At the r2SCAN level, Y3Zn2Al2Si4P (R3m) shows a mass per unit volume of 4.05 g cm⁻³, an energy relative to the most stable decomposition products of 25 meV per atom, a crystal binding energy relative to isolated atoms of 4.37 eV per atom and a total DOS at the Fermi energy of 0.16 per eV per atom.
At the r²SCAN+U level, triclinic MnAlNbO$_{5}$ (P$\bar{1}$, triclinic) shows a mass per unit volume of 4.21 g cm⁻³ and an energy relative to the most stable decomposition products of 76 meV per atom.
According to r2SCAN, monoclinic Cs$_{2}$BaW$_{2}$O$_{8}$ (C2/c, monoclinic) has a mass per unit volume of 5.72 g cm⁻³, an energy relative to the most stable decomposition products of -1 meV per atom and a crystal binding energy relative to isolated atoms of 5.84 eV per atom.
At the r2SCAN level, tetragonal CdZnSi$_{2}$As$_{4}$ (I$\bar{4}$2m, tetragonal) shows a mass per unit volume of 4.88 g cm⁻³, an energy relative to the most stable decomposition products of 79 meV per atom and a crystal binding energy relative to isolated atoms of 3.07 eV per atom.
At the r²SCAN+rVV10 level, Sc2Hf3GaSb3 (P63/mcm) shows a mass per unit volume of 9.56 g cm⁻³, an energy relative to the most stable decomposition products of 103 meV per atom, a crystal binding energy relative to isolated atoms of 5.19 eV per atom and a total DOS at the Fermi energy of 0.35 per eV per atom.
According to r2SCAN, monoclinic Rb$_{6}$Sn$_{2}$O$_{7}$ (P2$_{1}$, monoclinic) has a mass per unit volume of 4.21 g cm⁻³ and a crystal binding energy relative to isolated atoms of 3.71 eV per atom.
According to r²SCAN+rVV10, tetragonal Be$_{4}$Si$_{2}$CN$_{4}$ (I$\bar{4}$m2, tetragonal) has a mass per unit volume of 3.02 g cm⁻³, an energy relative to the most stable decomposition products of 100 meV per atom and a crystal binding energy relative to isolated atoms of 5.79 eV per atom.
According to r2SCAN, monoclinic Sc$_{9}$Mo$_{11}$Ge$_{4}$Si$_{12}$ (Pm, monoclinic) has a mass per unit volume of 6.03 g cm⁻³, an energy relative to the most stable decomposition products of 47 meV per atom, a crystal binding energy relative to isolated atoms of 5.40 eV per atom and a total DOS at the Fermi energy of 0.35 per eV per atom.
According to r2SCAN, monoclinic Cs$_{2}$Na$_{3}$InO$_{4}$ (P2$_{1}$/c, monoclinic) has a mass per unit volume of 4.55 g cm⁻³, an energy relative to the most stable decomposition products of -25 meV per atom and a crystal binding energy relative to isolated atoms of 3.37 eV per atom.
According to r²SCAN+rVV10, Be5SiAs2Se4 (P-4m2) has a mass per unit volume of 4.22 g cm⁻³, an energy relative to the most stable decomposition products of 10 meV per atom and a crystal binding energy relative to isolated atoms of 4.15 eV per atom.
According to r2SCAN, trigonal Sr$_{3}$GeV$_{2}$O$_{9}$ (P$\bar{3}$m1, trigonal) has a mass per unit volume of 5.72 g cm⁻³, a crystal binding energy relative to isolated atoms of 5.78 eV per atom and a total DOS at the Fermi energy of 0.174 per eV per atom.
At the r²SCAN+rVV10 level, hexagonal RbNbTe$_{2}$ (P6$_{3}$/mmc, hexagonal) shows a mass per unit volume of 6.18 g cm⁻³, an energy relative to the most stable decomposition products of 72 meV per atom and a crystal binding energy relative to isolated atoms of 3.93 eV per atom.
At the r2SCAN level, tetragonal TiNb$_{3}$Zn (P4mm, tetragonal) shows a mass per unit volume of 7.64 g cm⁻³, a crystal binding energy relative to isolated atoms of 5.16 eV per atom and a total DOS at the Fermi energy of 1.021 per eV per atom.
At the HSE06+D3 level, trigonal Tl$_{2}$S (thallous sulfide) (P$\bar{3}$m1, trigonal) shows a mass per unit volume of 8.43 g cm⁻³ and an energy relative to the most stable decomposition products of 18 meV per atom. In experiments on Tl2S (R-3), the density is 8460 kg/m³, or 8.46 g/cm³ (298 K).
According to PBEsol, rhombohedral Sn$_{2}$AsS (R$\bar{3}$m, rhombohedral) has a mass per unit volume of 6.14 g cm⁻³, an energy relative to the most stable decomposition products of 66 meV per atom and a total DOS at the Fermi energy of 0.56 per eV per atom.
At the r²SCAN+U level, pyrochlore Dy$_{2}$V$_{2}$O$_{7}$ shows a mass per unit volume of 7.17 g cm⁻³ and an energy relative to the most stable decomposition products of 46 meV per atom.
At the r2SCAN level, tetragonal VRu (P4/nmm, tetragonal) shows a mass per unit volume of 9.40 g cm⁻³, an energy relative to the most stable decomposition products of 81 meV per atom, a crystal binding energy relative to isolated atoms of 5.73 eV per atom and a total DOS at the Fermi energy of 0.83 per eV per atom.
At the r2SCAN level, BaY4Si3O13 (P63) shows a mass per unit volume of 4.85 g cm⁻³, an energy relative to the most stable decomposition products of 23 meV per atom and a crystal binding energy relative to isolated atoms of 6.84 eV per atom.
According to r2SCAN, hexagonal BaZnGa (P6/mmm, hexagonal) has a mass per unit volume of 5.25 g cm⁻³, an energy relative to the most stable decomposition products of 33 meV per atom, a crystal binding energy relative to isolated atoms of 2.50 eV per atom and a total DOS at the Fermi energy of 0.61 per eV per atom.
According to r²SCAN+rVV10, orthorhombic Ta$_{5}$Se$_{8}$ (Pmma, orthorhombic) has a mass per unit volume of 9.51 g cm⁻³, an energy relative to the most stable decomposition products of -12 meV per atom, a crystal binding energy relative to isolated atoms of 5.78 eV per atom and a total DOS at the Fermi energy of 0.25 per eV per atom.
At the r2SCAN level, rhombohedral NaSn$_{3}$OsF$_{3}$ (R3m, rhombohedral) shows a mass per unit volume of 7.40 g cm⁻³, an energy relative to the most stable decomposition products of 108 meV per atom and a crystal binding energy relative to isolated atoms of 4.23 eV per atom.
According to r2SCAN, TiPd5Au2 (P4/mmm) has a mass per unit volume of 13.05 g cm⁻³, an energy relative to the most stable decomposition products of 1 meV per atom, a crystal binding energy relative to isolated atoms of 4.41 eV per atom and a total DOS at the Fermi energy of 0.56 per eV per atom.
At the r2SCAN level, Pt5Si3 (Imm2) shows a mass per unit volume of 13.24 g cm⁻³, a crystal binding energy relative to isolated atoms of 5.98 eV per atom and a total DOS at the Fermi energy of 0.229 per eV per atom.
According to r2SCAN, monoclinic Tc$_{9}$Ni (P2$_{1}$/m, monoclinic) has a mass per unit volume of 11.29 g cm⁻³, an energy relative to the most stable decomposition products of 18 meV per atom and a total DOS at the Fermi energy of 0.84 per eV per atom.